Calculated properties

optB88-vdW//rev-vdW-DF2 gives the reaction Ni(acac)2(g) + 5 Al(CH3)3(g) + 2 H2(g) → NiAl3(s) + 2 AlH2(acac)(g) + 15 CH3(g) (acac: acetylacetonate) (remark: this method missed its lab check, putting depositions too far uphill) an electronic reaction energy of 22.33 eV, a reaction free energy with each gas at 1 bar (200 °C) of 15.19 eV, a reaction free energy with each gas at 1 bar (300 °C) of 13.97 eV and a reaction free energy with each gas at 1 bar (400 °C) of 12.76 eV.
r2SCAN gives an O vacancy with 2 H atoms added near the interface between amorphous SiO₂ and β-Ga₂O₃(2̄01) (1.0 Å inside β-phase Ga₂O₃ from interface #1) (remark: one site in one model; the passivant doesn't stay bonded at the defect; a nearby site is lower; a lower state of another sort isn't counted; includes a wider rearrangement of the stack; its depth differs with its charge; not checked against measurements) a binding energy (positive if bound) relative to 2 separate atoms of interstitial H 5.2 Å into the β-Ga2O3 (Fermi level at the VBM of β-Ga2O3) of 0.04 eV.
PBEsol predicts that the band of the Hf-N stretch of NH bonded to Hf and N (mixed with the motion of the slab's own bonds; one mode per cell) at the reacting site after the step O-HfCl3* + Me2NNH2 → O-HfCl2(NHNMe2)* + HCl (earlier: HfCl4 binds at O-H and loses Cl as HCl) on (101) surface of α-cristobalite SiO₂ with 4.9 Q³ silanols/nm² (in-plane cell area of 1.6 nm²) (remark: not checked against measurements; the product may have lower forms; less sure, as it couples to atoms that were held; rough, from few k-points) has an infrared intensity (per cell, summed over both in-plane directions) of 44 km/mol.
r²SCAN on r²SCAN+rVV10 geometries gives one Ne atom in amorphous ZrSiO₄ network (min.-energy site, 1 cell, d(center–nearest atom) = 2.52 Å in pristine glass, min. contact d(Ne···O) = 2.59 Å) (remark: not checked against measurements; a learned potential made the glass) a solution energy (from the free gas, negative if bound) of 0.10 eV.
HSEsol predicts that a nearest-neighbor Ga_{Sn}–Sb_{Sn} pair in rutile SnO₂ in P4₂/mnm, #136 (ground-state configuration in each charge state) (remark: the supercell may bias an open shell's anisotropy; not checked against measurements) has a lowest principal value of the elastic dipole (positive if it expands the crystal) (charge +1, Fermi level at the valence band top) of -14.4 eV, a middle principal value of the elastic dipole (positive if it expands the crystal) (charge +1, Fermi level at the valence band top) of -11.1 eV and a highest principal value of the elastic dipole (positive if it expands the crystal) (charge +1, Fermi level at the valence band top) of -1.6 eV.
r²SCAN-D4/SMD//B3LYP-D4 gives Si–O bond cleavage by aqueous H₂F₃⁻ in the low-k organosilicate cluster model Si(CH₃)(OH)₂-OSi(OH)₃ (with 3 extra explicit water molecules and 1 M etchant, via an associative route) (remark: this method missed its lab check; the change with temperature is unreliable) a log10 of the Eyring rate per bond in s⁻¹ (80 °C, 1 mol/L of etchant) of 3.6.
HSE06 on r²SCAN geometries predicts that an O atom (bonded to 3 Ga and 1 Zn at 1.85 to 2.24 Å) in amorphous In-Ga-Zn oxide (In:Ga:Zn = 1:4:1) (defect-free, quenched sample 6) (remark: such values missed their lab check; a learned potential made the glass) has a quadrupole coupling C_Q of ¹⁷O of -4.55 MHz.
BEEF-vdW on rev-vdW-DF2 geometries predicts that an ordered monolayer of the amine C4H11N (R-NH2 → RNH2*, R = butyl) on bare tetragonal SrTiO3(001), TiO2-ended (remark: this kind of calculation missed its lab check) has a packing density with the lowest energy per molecule (out of 3.3 and 4.95) of 3.30 molecules/nm².
RPBE + harmonic transition-state theory on rescaled r²SCAN geometries and vibrations predicts that one chlorine atom introduced into the amorphous Ta₅₀Si₂₀N₃₀ structure (ensemble average over cells, tunneling effects ignored) (remark: not checked against measurements; a site's energy may be too low, if the glass itself settled; a most stable site has a host atom moved to another place, and a lower one may have been missed; mostly host atoms move at a saddle, so the prefactor is poor; a lower path may have been missed; the glass itself settled at a site, which makes this unsure; the chain of hops may not join up in DFT; for H in metallic glasses such barriers are mostly above the measured ones; a learned potential made the glass; may be off by several orders of magnitude) has a log10 of the diffusivity in m²/s (25 °C) of -68.4, a log10 of the diffusivity in m²/s (100 °C) of -56.0 and a log10 of the diffusivity in m²/s (400 °C) of -34.1.
r2SCAN gives an O atom (neighbours Zn at 1.88 Å (which has 3 O), Zn at 1.92 Å (4 O), Zn at 1.98 Å (4 O); 3.53 Å from the defect) at an O vacancy holding one H (charge 0; as H on metal; the missing O was bonded to 1 In and 3 Zn; nearest metals Zn at 1.6 Å, In at 2.1 Å, Zn at 2.1 Å, Zn at 2.1 Å and Zn at 3.1 Å) in amorphous In-Zn oxide (In:Zn = 1:3) (remark: a learned potential made the glass; it may ionize in a larger cell; this form is never the stable one in HSE06) a net s spin on the atom (in its PAW sphere) of 0.004 electrons and a net p spin on the atom (in its PAW sphere) of 0.048 electrons.
RPBE on r²SCAN geometries predicts that vacancy-assisted Co migration in TiSi₂ in Cmcm, #63 (substituting for Si, with an Si vacancy partner, cell setting a < c < b) (remark: not checked against measurements; activation energies built on it missed their lab check) has a migration barrier (within the (010) plane) of 1.14 eV, a upper bound on the migration barrier (in all three dimensions) of 2.27 eV and a top of the highest hop in which the guest moves (above the lowest guest-vacancy pair) of 1.14 eV.
r²SCAN on HSE06 geometries predicts that Al on Ti's site next to interstitial H in rutile TiO2 in P42/mnm (charge -1, spin 1/2, about C1 symmetry, nucleus: Ti with 6 O at 1.87 to 2.05 Å, 2.89 Å from the atom with the most spin) (remark: hardly checked against measurements for such a metal; much of the isotropic part may be the PAW potential's error; the orbital term is left out, and may be large; in a test radical the isotropic part was over 25% off the all-electron value) has an isotropic ⁴⁷Ti hyperfine coupling a of 0.72 MHz.
rev-vdW-DF2 gives an ordered monolayer of the alkyne C10H18 (R-C≡CH → RCC* + ½ H2, R = octyl) on bare Pt(111) substrate (3.75 molecules per square nanometre, with 1 in the computational cell) (remark: this kind of calculation missed its lab check; such tilts were far too large) a tilt of the tails from the surface normal of 49 degrees.
r2SCAN gives S on Ge's site next to S on Ge's site in diamond-cubic Ge in Fd-3m (at the measured lattice, charge +2, atom: S with 3 Ge at 2.38 to 2.39 Å, part of the defect) a Bader charge of S (ground state) of -0.76 e.
r2SCAN predicts that an O atom (bonded to 3 In and 1 Ga at 1.88 to 2.28 Å) in a-InGaO (In:Ga = 2:1) (defect-free, melt-quenched sample 4) (remark: such values missed their lab check; a learned potential made the glass) has a quadrupole coupling C_Q of ¹⁷O of -2.75 MHz and a field-gradient asymmetry η of 0.19.
HSE06 gives F on S's site next to O on S's site in 2H-MoS2 in P63/mmc (2H polytype, at the measured lattice, charge +1, C3v symmetry, local vibrational mode: the 3rd highest of 3, mostly of atoms other than the defect's O and F, in a phonon gap) (remark: its lab check passed, but had no case like this) a harmonic wavenumber of 262 cm-1.